Computed values

crystal	space group	case	theory	remark	result	observed
Na2PbMnBr6	R3	neutral Br vacancy (site 2 of 2), 30-atom cell, from the pure elements	DFT-PBEsol	-	formation energy 2.98 eV	-
MgNi2Ga	-	(110) film, about 8 Å thick, with Sn for the outermost Ga	DFT-PBEsol	-	work function 4.15 eV	-
Ga2Al3P5	#5	silicon substituting for aluminum (SiAl) (site 2 of 2), substituted fraction x = 1/9	DFT-PBEsol	-	substitution energy 1.59 eV	-
Tl2MnGeCl6	#148	neutral native chlorine interstitial (Cl_i), 30 atoms/cell	DFT-r2SCAN	not the ground state	net spin moment of the cell 14 μB; largest spin moment on one atom 4.431 μB	-
La2Rh4AgAs3	#115	neutral rhodium-site vacancy (VRh) (site 1 of 3), 30 atoms/cell	DFT-PBEsol	doubtful: it relaxed to a cell whose proportions differ from the given one's by over 8%	density of states within about 0.4 eV of the Fermi level 0.554 states/eV per atom	-
As2Se3	C2/m	-	DFT-r2SCAN	-	calculated widest gap near the Fermi level 0.777 eV; calculated gap between filled and empty levels 0.777 eV	As2Se3 (amorphous): optical gap = 1.8 eV (approximate)
LaAt3	#63	2D slab, layer count 2	HSE06+D3(BJ)	-	ionization energy 5.92 eV	-
Rb2NaScBr6	#87	neutral native bromine interstitial (Br_i), 30 atoms/cell	DFT-HSE06	-	calculated widest gap near the Fermi level 2.607 eV; calculated gap between filled and empty levels 1.537 eV; net spin moment of the cell 1 μB; largest spin moment on one atom 0.403 μB	-
Si2GeSn	#10	-	DFT-HSE06	-	calculated smallest direct gap 0.443 eV	-
Ag8Zn2Ga	-	(001) film, about 12 Å thick (on the ordered crystal's own axes), with Au for the outermost Ag	DFT-HSE06	-	calculated band gap 0.00 eV	-
InAu2Sb	R-3m	-	DFT-r2SCAN	-	lattice constant a 4.184 Å; lattice constant c 18.10 Å; density 11.45 g/cm³; mean distance to the nearest neighbour 2.846 Å; shortest distance between two atoms 2.845 Å	-
ScAgSn	P63mc	(10-10) surface, 7.9 Å film	DFT (LDA)	-	density of states within about 0.2 eV of the Fermi level 0.665 states/eV per atom	-
AuAg2Sn4	#12	(001) surface, film thickness 16.6 Å	DFT-PBEsol	-	density of states within about 0.2 eV of the Fermi level 0.408 states/eV per atom	-
K4Pt2TeSe3	#8	-	MS-PBEl	-	formation energy -0.88 eV per atom	-
Tl3CdBi	#11	-	DFT-PBEsol	-	volume 28.0 Å³ per atom	-
TaMoS2Se2	#10	2D slab, 1L	r²SCAN+SOC	-	calculated band gap 0.00 eV	-
cubic Mg2Ge	-	neutral magnesium-on-germanium antisite (MgGe), Ge-rich environment, 24 atoms per supercell	DFT-r2SCAN	-	formation energy 3.75 eV	-
AlGaS3	#9	-	DFT-r2SCAN	-	transverse speed of sound in a polycrystal 2.867 km/s; elastic Debye temperature 327.4 K	-
Ta	#229	(001) surface, film thickness 11.5 Å	DFT-HSE06	doubtful: it includes the strain energy of another functional's geometry	surface energy 2.60 J/m²	Ta (bcc, Im-3m): mean surface energy = 2.8 J/m²
Y3Pt12Ga	#123	neutral platinum-site vacancy (VPt) (site 1 of 5), 32-atom cell, chemical potentials of the pure elements	optPBE-vdW	doubtful: it includes the strain energy of another functional's geometry	formation energy 1.59 eV	-
VSn	#139	(001) surface, film thickness 7.4 Å	DFT-r2SCAN	-	mean distance to the nearest neighbour 2.696 Å; distance between the film's outermost nuclei 4.637 Å; shortest distance between two atoms 2.541 Å	-
Co2NiB	#82	(110) surface, film thickness 11.8 Å	DFT-PBEsol	doubtful: the cells may differ in a second way, such as a distortion that only some of them made, so their differences needn't come from the stated change	magnetic moment 0.63 μB per atom	-
La2AgAl7	#99	zinc substituting for aluminum (ZnAl) (site 4 of 5), substituted fraction x = 1/28	r²SCAN+SOC	-	density of states within about 0.4 eV of the Fermi level 0.303 states/eV per atom	-
ZrTa5Al2C4	#164	vanadium substituting for tantalum (site 3 of 3), substituted fraction x = 1/20	r²SCAN+SOC	-	density of states within about 0.4 eV of the Fermi level 0.272 states/eV per atom	-